Computed values

r²SCAN on r²SCAN+rVV10 geometries run on pristine ruthenium (0001) substrate, N atom (bonded to 2 C and Zr) of intact adsorbed Zr(NMe2)4, coverage 0.99 per nm² (remark: the hole is probably overscreened in this small cell; a charge-transfer final state, so the main line may lie higher) finished: Bader charge of N (with the core hole, counting its charge) = -1.19 e, adsorbate's gain of Bader electrons with the core hole (which overstates the charge transfer) = 0.75
B2GP-PLYP-D3(BJ)//ωB97X-D3(BJ) run on the gas-phase dissociative electron attachment e⁻ + WOCl3 → WCl3⁻ + O (remark: not checked against measurements) finished: thermochemical threshold energy at 0 K = 5.53 eV
ωB97M-V/SMD//B3LYP-D4 run on HF attack on a Ge(SiH3)F2-SiH3 cluster representing SiGe with Ge–Si bond rupture in aqueous medium, 3 further explicit waters, etchant at 1 mol/L, direct path with no adduct (remark: this method missed its lab check; the change with temperature is unreliable; ωB97M-V's barriers for Ge and SiGe are far above those from measured etch rates) finished: Gibbs energy barrier at 80 °C (largest rise from the reactants or any minimum reached first) = 170.2 kJ/mol, log10 of the Eyring rate per bond in s⁻¹ (80 °C, 1 mol/L of etchant) = -12.3
HSE06 on r²SCAN geometries run on In-Ga-Zn oxide (amorphous, 2:3:1 metal atomic ratio), O atom (bonded to 2 In and 1 Ga; 3.68 Å from the defect) at an O vacancy (charge 0; the missing O was bonded to 2 In, 1 Ga and 1 Zn; nearest metals Ga at 1.6 Å, In at 1.7 Å, Zn at 2.1 Å, In at 2.5 Å and In at 3.5 Å) (remark: such values missed their lab check; a learned potential made the glass) finished: quadrupole coupling C_Q of ¹⁷O = 5.99 MHz